With DFT-r2SCAN, we obtain for the (11-22) surface of TiS in P-6m2 a surface energy of 1.62 J/m².
With DFT-r2SCAN, we obtain for K3HP2O6F2 in Cc a density of 2.67 g/cm³, an energy above competing phases of -5 meV/atom and a cohesive energy of 4.63 eV/atom.
With DFT-r2SCAN, we obtain for a Sr2Ru3O8(110) slab in C2/m a surface energy of 1.01 J/m².
Calculations on BaSrYWO6 in P-1 with DFT-r2SCAN yield a largest atomic moment of 0.46 μB, a magnetisation of 0.08 T and a lead of parallel spins over the best other order of 6 meV per magnetic atom.
With DFT-r2SCAN, we obtain for LaBi2O4Br in P4/mmm a net moment of 0.00 μB per atom.
Calculations on the (101) surface of NaBeAsO4 in I-4 with DFT-r2SCAN yield a surface energy of 0.70 J/m².
With DFT-r2SCAN, we obtain for Mg2Ge3O8 in P63mc a shear modulus of 79 GPa and a Young's modulus of 204 GPa.
With DFT-r2SCAN, we obtain for ZrMn4Si2 in P42/mnm a net moment of 0.00 μB per atom.
Calculations on a Co5B16(001) slab in Pmma (NSP calculation) with DFT-r2SCAN yield a work function of 5.36 eV.
With diffusion Monte Carlo on cohesion (with LDA's fixed nodes), we obtain for Rb3SbSe3 in P213 a cohesive energy by diffusion Monte Carlo of 2.99 eV per atom.
With rev-vdW-DF2, we obtain for HgSbAs in R3m an energy of formation of 0.06 eV per atom.
With DFT-r2SCAN, we obtain for NaCdAs in F-43m a net moment of 0.00 μB per atom.
With DFT-r2SCAN, we obtain for the (310) surface of PbCu2Se2S in Cmc21 a surface energy of 0.22 J/m².
With DFT-HSE06, we obtain for hollandite-type MnO2 a theoretical least direct gap of 3.15 eV, a density of 4.34 g/cm³ and an energy above competing phases of -40 meV/atom. When it is measured, the density is 4.23 g/cm³ (cryptomelane, α). When MnO2 (pyrolusite, P42/mnm) is measured, the band gap is 0.25 eV.
With the RPA on formation and cohesion (on r2SCAN's orbitals), we obtain for Ba2MnO4 in I4/mmm (remark: from α-Mn) a formation energy by the RPA of -2.62 eV per atom.
With r2SCAN+rVV10, we obtain for HAsO3 in P21/c a volume of 11.6 Å³ per atom.